First-principles data

At the r2SCAN level, Hf on Si's site in 4H-SiC (P63mc) (4H polytype, charge 0, on the Si site with 4 C at 1.88 to 1.89 Å) (remark: such values missed their lab check) shows an initial-state ΔE_B(C 1s) w.r.t. perfect crystal (avg. of 3 atoms at r = 2.1 Å from defect center, lower-valued of 2 site types at this r) of -0.56 eV, a C 1s BE(defective) − BE(pristine), initial state only, single atom, higher-valued of 2 kinds of site at 2.1 Å from the defect centre of -0.49 eV, an initial-state C 1s core-level shift ΔE_B with respect to the perfect crystal for the atom at 3.0 Å from the defect centre of 0.32 eV and an initial-state C 1s core-level binding-energy shift relative to the perfect crystal, averaged over 2 atoms 3.6 Å from the defect center of 0.08 eV.